{"compound": "La2AlSi", "space_group": "Pmc21", "system": "neutral La vacancy (15-fold site), 32-atom cell", "method": "r2SCAN+SOC", "DOS near E_F (about ±0.4 eV) [states/eV per atom]": 0.814}
{"compound": "LaRhP", "space_group": "I4_1md", "system": "substitutional Y on the La site, 1 in 10", "method": "HSE06 hybrid DFT", "substitution energy [eV]": 0.03}
{"compound": "InGa3Se4", "space_group": "P2/m", "system": "two-dimensional structure, 1 layer", "method": "r2SCAN-L", "average electron effective mass [mₑ]": 0.18}
{"compound": "TaV5C6", "space_group": "C2/m", "system": "(010) surface, 8.9 Å film", "method": "r2SCAN meta-GGA", "DOS near E_F (about ±0.2 eV) [states/eV per atom]": 0.475}
{"compound": "Y3Sc2InN6", "space_group": "C2/m", "method": "DFT (PBEsol)", "minimum optical phonon frequency ω_min at the Γ point (imaginary modes negative) [1/cm]": -48.92}
{"compound": "Mg6PSe5", "space_group": "R3m", "system": "far pair", "method": "PET-OMat-S (machine-learned potential)", "pair association energy (negative favors association) [eV]": 0.817}
{"compound": "MoTlOI4", "space_group": "P1", "system": "neutral I-on-Tl antisite, 28-atom cell", "method": "r2SCAN+rVV10", "remark": "not the ground state; doubtful", "maximum atom-resolved spin moment [μB]": 0.646}
{"compound": "SnSi5C2Ge4", "space_group": "P1", "system": "neutral Si vacancy defect (site 3 of 5), 24-atom cell", "method": "DFT (PBEsol)", "remark": "doubtful: it relaxed to a cell whose proportions differ from the given one's by over 8%", "DOS near E_F (about ±0.4 eV) [states/eV per atom]": 0.228}
{"compound": "Ba3SrIr8Cu2Sb6", "space_group": "Fmm2", "method": "PET-OMat-S (machine-learned potential)", "E_f [eV atom⁻¹]": -0.35}
{"compound": "copper germanium telluride", "space_group": "Cm", "system": "substitutional Mg on the Cu site, 1 in 10", "method": "r2SCAN+rVV10", "DOS near E_F (about ±0.4 eV) [states/eV per atom]": 0.198}
{"compound": "Sc2TaC2", "space_group": "C2/c", "method": "HSEsol", "DOS near E_F (about ±0.4 eV) [states/eV per atom]": 0.286}
{"compound": "Zr5Ti5Ge6", "space_group": "Amm2", "system": "substitutional Al on the Ge site (site 1 of 4), 1 in 12", "method": "DFT (PBEsol)", "DOS near E_F (about ±0.4 eV) [states/eV per atom]": 0.637}
{"compound": "Mo3Cr", "space_group": "P4/mmm", "system": "(110)-oriented surface, 6.5 Å film", "method": "vdW-DF3-opt2", "remark": "doubtful: it includes the strain energy of another functional's geometry", "surface formation energy [J m-2]": 3.18}
{"compound": "Ba2PtCuSb2", "space_group": "P-6m2", "system": "neutral Cu vacancy, 24-atom cell, from the pure elements", "method": "r2SCAN+SOC", "remark": "doubtful: it includes the strain energy of another functional's geometry", "ΔE_f [eV]": 0.55}
{"compound": "TaPd3", "space_group": "Pmmn", "system": "(100)-oriented surface, 4.5 Å film", "method": "rev-vdW-DF2", "workfunction [eV]": 5.21}
{"compound": "Sc4Pt2PdAg", "space_group": "R-3m", "system": "Hf substituting for Sc (8-fold site), 1 in 16", "method": "r2SCAN meta-GGA", "lattice parameter a [Å]": 4.690, "c lattice constant [Å]": 22.94, "doped-site bond distance d_avg, averaged over the 8 nearest neighbours [Å]": 2.826, "relative change in mean atomic volume [%]": 0.305}